Crystal & Symmetry & System & Method & DOS within ~0.4 eV of EF [states/eV per atom] \\
\hline
ScZrGa4 & No. 44 & point defect Ta_Sc, Ta doping level: 25% & HISS & 0.219 \\
Ba2SrIn & No. 123 & point defect Sn_In, Sn doping level: 25% & rev-vdW-DF2 & 1.154 \\